First-principles data

tetragonal HfTiN2 in I4_1/amd, No. 141 by PBE → net magnetic moment μ 0.00 μB per atom
rhombohedral TlCuSb2Te4 in R3m, No. 160 by r2SCAN → net magnetic moment μ 0.00 μB per atom
LiCaBi in Pnma by r2SCAN → net magnetic moment μ 0.00 μB per atom
orthorhombic K2SnP2 in Ibam, No. 72 by optB88-vdW → net magnetic moment μ 0.00 μB per atom
orthorhombic PdBi in Cmcm, No. 63 by PBE → net magnetic moment μ 0.00 μB per atom
orthorhombic RbCN in Pmmn, No. 59 by r2SCAN → net magnetic moment μ 0.00 μB per atom
hexagonal CaCu2Al3 in P6/mmm, No. 191 by r2SCAN+rVV10 → net magnetic moment μ 0.00 μB per atom
hexagonal YCdPb in P-62m, No. 189 by r2SCAN → net magnetic moment μ 0.00 μB per atom
tetragonal YSn2 in I4_1/amd, No. 141 by PBEsol → net magnetic moment μ 0.00 μB per atom
hexagonal NaPb2 in P6/mmm, No. 191 by r2SCAN → net magnetic moment μ 0.00 μB per atom
tetragonal Sr2Bi3Sb3 in P4mm, No. 99 by r2SCAN+rVV10 → net magnetic moment μ 0.00 μB per atom
orthorhombic Ag3PSe4 in Pmn2_1, No. 31 by r2SCAN → net magnetic moment μ 0.00 μB per atom
rhombohedral Li2PtCd2 in R-3m, No. 166 by r2SCAN → net magnetic moment μ 0.00 μB per atom
BiNbO4 in I-4m2 by r2SCAN → net magnetic moment μ 0.00 μB per atom
monoclinic Hg3O in C2/c, No. 15 by rev-vdW-DF2 → net magnetic moment μ 0.00 μB per atom
orthorhombic Ni3Zn5 in Cmmm, No. 65 by r2SCAN → net magnetic moment μ 0.00 μB per atom
Sr4BiSbO in I4mm by r2SCAN → net magnetic moment μ 0.00 μB per atom
SrAlSn in P3m1 by r2SCAN → net magnetic moment μ 0.00 μB per atom
trigonal BaAlGeH in P3m1, No. 156 by HSE06 → net magnetic moment μ 0.00 μB per atom
hexagonal Cs2NaSb in P6_3/mmc, No. 194 by r2SCAN → net magnetic moment μ 0.00 μB per atom
Chevrel phase HoMo6S8 by r2SCAN+rVV10 (remark: 4f moments left out) → net magnetic moment μ 0.00 μB per atom
rhombohedral Li5NbAl2 in R-3m, No. 166 by r2SCAN → net magnetic moment μ 0.00 μB per atom
orthorhombic K2AuSb in Cmcm, No. 63 by r2SCAN+rVV10 → net magnetic moment μ 0.00 μB per atom
Sc2ReIn in Fm-3m by r2SCAN+rVV10 → net magnetic moment μ 0.00 μB per atom